Simulation summary

At the r2SCAN level, Ag substituting for Ru in TbRuGa3 in Pm-3m (1 in 6) shows a max. atomic spin moment m_s of 6.015 μB.
At the HSE06+D3(BJ) level, Hg substituting for In (site 5 of 5) in In5Ga3TeSe7 in P3m1 (1 in 15) (remark: doubtful) shows a calculated widest DOS gap near the Fermi level E_F of 0.872 eV.
At the HISS level, a GaB4As5(100) slab in Imm2 (slab thickness = 5.2 Å) (remark: doubtful: it includes the strain energy of another functional's geometry) shows a surface formation energy of 1.32 J/m^2.
According to PBEsol, AlGa2PAs2 in Imm2 has a ΔE_f of -0.38 eV/atom.